PuRb₂O₂Cl₄ [C2/m, #12]
functional: r2SCAN+U
quadrupole coupling size (O): 1.70 MHz
highest NQR line (O): 0.510 MHz
field gradient Vzz (Cl): 5.58 ×10²¹ V/m²
field gradient's asymmetry (Cl): 0.97
quadrupole coupling size (Cl): 11.0 MHz
highest NQR line (Cl): 6.32 MHz

WCsSbO₆ [Ima2, #46]
functional: r2SCAN
electron density of states mass: 1.9 m_e
effective density of conduction states at 300 K: 6.5e+19 per cm³
distance to the next conduction band: 0.51 eV
hole mass: 3.7 m_e
hole density of states mass: 6.1 m_e
effective density of valence states at 300 K: 3.8e+20 per cm³

C₁₄H₈N₂O₈ [Aea2, #41]
functional: r2SCAN+rVV10
mean Bader basin volume (C): 8.4 Å³
mean Bader basin volume (H): 3.5 Å³
mean Bader basin volume (O): 16.8 Å³
mean Bader basin volume (N): 14.5 Å³

KGeH2 [P1]
functional: r2SCAN
hole mass (at 11° from [111]): 0.62 m_e
hole mass (at 16° from a): 3.1 m_e
hole mass (at 6° from [01−1]): 4.5 m_e